{"formula": "COSCl₂", "sg": "P2₁/c, No. 14", "xc": "r²SCAN+rVV10", "mh* at 3° from [101] [m_e]": 6.8, "mh* at 8° from [10−1] [m_e]": 11, "hole effective mass along b [m_e]": 38}
{"formula": "Cs₂TiBr₄F₂", "sg": "C2/m, No. 12", "xc": "r²SCAN+rVV10", "hole effective mass along b [m_e]": 1.0, "effective mass of holes at 7° to the a-axis [m_e]": 4.0, "effective mass of holes at 7° to the ab-plane normal [m_e]": 13}